Calculated properties

PBEsol gives the (10-10) surface of wurtzite CuCl in P63mc (10.0 Å film) a conduction band minimum below the vacuum level of 4.2 eV.